Calculated properties

According to PBEsol on HSE06 geometries, a lanthanum–oxygen divacancy (V_La–V_O) in A-La2O3 (charge -2, spin 1/2, on the O site with 4 La at a mean 2.39 Å, about Cs symmetry, nucleus: La with 6 O at 2.31 to 2.83 Å, with the most spin) (remark: the isotropic part lacks core polarization) has an isotropic ¹³⁹La hyperfine coupling a of 403 MHz and an axial ¹³⁹La hyperfine coupling b (A∥ = a + 2b) of 8.33 MHz.